| Formula | Space group | System | Theory | Remark | Result |
|---|---|---|---|---|---|
| HgAl<sub>4</sub>P<sub>4</sub>Te | R3m | - | r²SCAN | - | volume 22.8 Å³/atom |
| SrAuSn<sub>2</sub> | Cmcm | - | vdW-DF3-opt1 | - | density of states within about 0.2 eV of the Fermi level 0.364 states/eV per atom |
| Cd7Se3Te4 | R3m | - | HSE06 | - | computed band gap 1.03 eV |
| MnFe<sub>9</sub>CoPt | P4mm | - | r²SCAN | - | volume 12.2 Å³/atom |
| NbMo3Se6Te2 | P3m1 | -1.6% biaxial strain in the (0001) plane | r2SCAN+D3(BJ) | doubtful: the average over energy may be far from the value at the Fermi level itself, and can even change the other way | density of states within about 0.4 eV of the Fermi level 0.283 states/eV per atom |
| In<sub>3</sub>AlP<sub>3</sub>As | Pmm2 | - | PET-MAD-S 1.6 (machine-learned potential) | - | formation energy -0.44 eV/atom |
| Al<sub>8</sub>C<sub>2</sub>S<sub>7</sub>O | Cm | +1.5% biaxial strain in the (010) plane, other dimensions held | PBEsol | - | mean electron effective mass 0.31 m_e |
| MoTi4N5 | I4/mmm | - | PBEsol | - | density of states within about 0.2 eV of the Fermi level 0.429 states/eV per atom; shear modulus (Hill average) 168.9 GPa; Young's modulus (Hill average) 429.6 GPa; elastic constant C11 554.0 GPa; elastic constant C12 266.3 GPa; elastic constant C13 129.5 GPa |
| C10H7F2NO3S | P-1 | - | DD-RSH-CAM | - | computed band gap 6.13 eV |
| FePS<sub>4</sub> | C2/m | on the lattice of FePSe4 | r2SCAN+rVV10 | - | net magnetic moment 0.17 μB/atom |
| OsAl<sub>2</sub>B<sub>2</sub> | P4/mbm | on the lattice of FeAl2B2 | r²SCAN | - | density of states within about 0.2 eV of the Fermi level 0.223 states/eV per atom; shear modulus (Hill average) 181.1 GPa; Young's modulus (Hill average) 461.8 GPa; elastic constant C11 785.5 GPa; elastic constant C12 191.4 GPa; elastic constant C13 166.4 GPa |
| copper zinc germanium sulfide | Aem2 | - | PBEsol | - | formation energy -0.48 eV/atom |
| ZnTiPt<sub>6</sub> | P4/mmm | - | PBEsol | - | density of states within about 0.2 eV of the Fermi level 0.651 states/eV per atom |
| Mg<sub>6</sub>Te<sub>5</sub>Se | C2/m | +1.2% shear strain between [001] and [010] | r2SCAN-L | doubtful | hole mass (harmonic mean over directions) 0.407 m_e |
| C<sub>18</sub>H<sub>14</sub>O<sub>2</sub>Se<sub>2</sub> | P-1 | +0.75% biaxial strain in the (010) plane | r2SCAN+D3(BJ) | - | volume 10.8 Å³/atom |
| cadmium silicon phosphide | I-42d | -0.8% uniaxial strain along [110] | GLLB-SC | - | mean electron effective mass 0.36 m_e |
| NiGeO<sub>3</sub> | R-3 | R-3 order with 62% unlike pairs | r²SCAN | not the ground state | net magnetic moment 0.40 μB/atom |
| Nb<sub>2</sub>CoIr | Pmn2<sub>1</sub> | -1.5% biaxial strain in the (010) plane | r²SCAN | - | volume 15.4 Å³/atom |
| Mn<sub>3</sub>As<sub>2</sub>O<sub>8</sub> | P-1 | - | PBEsol+DMFT | not the ground state | largest lasting moment of a d shell in the paramagnet 4.864 μB; largest instantaneous moment of a d shell 4.877 μB |
| zirconium germanate | P4/nbm | +1% biaxial strain in the (001) plane | PBEsol | - | mean electron effective mass 1.07 m_e |
| LaAu<sub>2</sub>GaO<sub>4</sub> | C2/m | - | SevenNet-l3i5 (machine-learned potential) | - | volume 16.1 Å³/atom |
| WNi<sub>3</sub> | P4/mmm | - | r²SCAN | - | density of states within about 0.2 eV of the Fermi level 1.290 states/eV per atom; mean Fermi velocity 2.569 10⁵ m/s |
| MgTiRh<sub>4</sub>Zn<sub>2</sub> | I-4m2 | - | N12 | - | density of states within about 0.4 eV of the Fermi level 0.427 states/eV per atom |
| Mo<sub>2</sub>WN | P6<sub>3</sub>/mmc | - | mBEEF | - | density of states within about 0.2 eV of the Fermi level 0.687 states/eV per atom |